First-principles data

ScZrTiAl (P4/nmm) by DFT (r2SCAN) -> size of the Zr NMR quadrupolar coupling CQ 8.55 MHz, Zr NQR frequency ν_NQR (highest line) 2.56 MHz, electric field gradient Vzz at Ti 0.27 ×10²¹ V/m², electric field gradient asymmetry η at the titanium nucleus 0.00, size of the Ti NMR quadrupolar coupling CQ 1.63 MHz, Ti NQR frequency ν_NQR (highest line) 0.348 MHz